DFT results

[DFT (LDA)] CuAgCdSiS₂Te₂ in No. 5: cell volume per atom = 23.7 Å^3/atom
[SevenNet-l3i5 (machine-learned potential)] Mg2Pd in I4/mcm (remark: without LO-TO splitting): highest phonon wavenumber at q = 0 (without LO–TO splitting) = 243 cm⁻¹
[AM05] AgSn₂Te₃ in No. 71, +3% uniaxial strain along [010], other dimensions held: calculated bandgap = 0.00 eV
[r2SCAN+rVV10+SOC] KInS in No. 11: ΔEf = -0.91 eV atom⁻¹
[DFT-PBEsol] Fe₂SnGe in No. 123: bulk modulus K = 182 GPa
[MS-B86bl] Ti2TaN3 in Immm: cell volume per atom = 10.0 Å^3/atom
[r2SCAN+D3(BJ)-ATM+SOC] GeTiO₄ in No. 9: calculated bandgap = 4.71 eV
[DFT-PBEsol] In₃Al₂P₂Sb₃ in No. 160: lowest optical phonon frequency at Γ (imaginary shown as negative) = 26.80 cm⁻¹
[DFT (LDA)] CdCN2 in R-3m: average high-frequency dielectric constant = 4.587, orientationally averaged refractive index in the long-wavelength limit = 2.142, Δn (ne − no) = 0.730
[hybrid DFT (HSE06)] CaCu₄P₂ in No. 166, +1% biaxial strain in the (0001) plane: lowest optical phonon frequency at Γ (imaginary shown as negative) = 71.57 cm⁻¹
[hybrid DFT (HSE06)] MgCdPbZnSe₄ in No. 82, +2% uniaxial strain along [110]: calculated minimum direct band gap = 2.820 eV
[hybrid DFT (HSE06)] WHfO₄ in No. 44: cell volume per atom = 19.6 Å^3/atom